Calculated properties

Within harmonic transition-state theory on optB88-vdW//rev-vdW-DF2, the reaction SiCl2I2* → SiCl2I* + I* on Si-terminated ZrSi2(021) (axes c < a < b) (remark: the same calculation in rev-vdW-DF2 missed its lab check on barriers; the saddle is mainly another motion than the bond's breaking) is found to have a log10(k1/s⁻¹), forward step, T = 200 °C of 12.4, a log10(k1/s⁻¹), forward step, T = 300 °C of 12.3, a log10(k1/s⁻¹), forward step, T = 400 °C of 12.2, a base-10 logarithm of the per-site reverse rate constant in s⁻¹ at 300 °C and unit coverages of -2.4 and a reactive sticking coefficient at 300 °C (log10) of 0.0.